{"formula": "CoRh", "case": "(110) surface slab, roughly 9 Å in thickness, corresponding to a {100} face of the cubic parent", "xc": "DFT (PBEsol)", "unit-cell parameter a [Å]": 3.545, "cell parameter along the b axis [Å]": 3.679, "mean nearest-neighbour distance [Å]": 2.505, "thickness d from the bottommost to the topmost atom [Å]": 7.433}
{"formula": "ordered In0.5Al0.5Sb", "sg": "R3m", "case": "Ge_Al defect, sublattice concentration 1/7", "xc": "DFT (r2SCAN)", "unit-cell parameter a [Å]": 4.521, "c-axis lattice parameter [Å]": 22.05, "avg. dopant–NN distance (4 neighbors) [Å]": 2.778, "change in cell volume per atom [%]": 0.821}
{"formula": "SrCa2ZnO4", "sg": "Cmcm", "xc": "DFT (r2SCAN)", "unit-cell parameter a [Å]": 3.381, "cell parameter along the b axis [Å]": 11.42, "c-axis lattice parameter [Å]": 11.67}
{"formula": "1T-SiTe2", "xc": "r2SCAN+rVV10", "unit-cell parameter a [Å]": 3.787, "c-axis lattice parameter [Å]": 6.778}
{"formula": "Mo2NbW5", "sg": "I4/mmm", "xc": "DFT (r2SCAN)", "unit-cell parameter a [Å]": 6.355, "c-axis lattice parameter [Å]": 6.357}
{"formula": "Al2FePd", "sg": "P4/mmm", "xc": "DFT (r2SCAN)", "unit-cell parameter a [Å]": 2.936, "c-axis lattice parameter [Å]": 5.892}
{"formula": "Al2InN3", "sg": "R3", "case": "Cd_Al defect (site 2 of 2), sublattice concentration 1/8", "xc": "DFT (r2SCAN)", "unit-cell parameter a [Å]": 5.641, "c-axis lattice parameter [Å]": 16.26, "avg. dopant–NN distance (4 neighbors) [Å]": 2.190, "change in cell volume per atom [%]": 3.607}
{"formula": "AgCrS4Ti", "sg": "I2_12_12_1", "case": "Bi_Ti defect, sublattice concentration 1/4", "xc": "DFT (r2SCAN)", "unit-cell parameter a [Å]": 7.418, "cell parameter along the b axis [Å]": 7.290, "c-axis lattice parameter [Å]": 10.27, "avg. dopant–NN distance (6 neighbors) [Å]": 2.720, "change in cell volume per atom [%]": 2.846}
{"formula": "W2Pt3Pd", "sg": "Pmm2", "xc": "DFT (r2SCAN)", "unit-cell parameter a [Å]": 2.772, "cell parameter along the b axis [Å]": 3.947, "c-axis lattice parameter [Å]": 8.272, "crystallographic density D_x [g/cm3]": 19.44, "mean nearest-neighbour distance [Å]": 2.723, "minimum nearest-neighbour distance [Å]": 2.692}
{"formula": "ordered Sc0.25In0.5Al0.25N", "sg": "P3m1", "case": "Zn_Al defect, sublattice concentration 1/4", "xc": "DFT (r2SCAN)", "unit-cell parameter a [Å]": 3.464, "c-axis lattice parameter [Å]": 10.86, "avg. dopant–NN distance (4 neighbors) [Å]": 2.128, "change in cell volume per atom [%]": 0.629}
{"formula": "SeSnTe", "sg": "Pnma", "case": "Bi_Sn defect, sublattice concentration 1/8", "xc": "DFT (r2SCAN)", "unit-cell parameter a [Å]": 16.39, "cell parameter along the b axis [Å]": 4.117, "c-axis lattice parameter [Å]": 5.983, "avg. dopant–NN distance (6 neighbors) [Å]": 3.013, "change in cell volume per atom [%]": -0.921}
{"formula": "SrZrPI", "sg": "R3m", "xc": "DFT (r2SCAN)", "unit-cell parameter a [Å]": 4.102, "c-axis lattice parameter [Å]": 22.75, "crystallographic density D_x [g/cm3]": 5.061, "mean nearest-neighbour distance [Å]": 2.847, "minimum nearest-neighbour distance [Å]": 2.596}